DFT results

crystal  symmetry  system  method  remark  result
MnCoNi2  I4/mmm  (100) surface, 6.9 Å film  LDA  -  net spin moment 1.34 μB per atom
La5YSb6  C2/m  neutral Cu interstitial, 36-atom cell, from the pure elements  MACE-MPA-0 (machine-learned potential)  -  formation enthalpy 0.07 eV
Ru3Ni  P-6m2  (11-20) surface, 8.0 Å film  HISS  doubtful: it includes the strain energy of another functional's geometry  E_surf 3.39 J m⁻²
Mo3Ti3Ge2Si  P-62m  (10-10) facet, thickness t = 18.1 Å  r2SCAN  -  E_surf 2.17 J m⁻²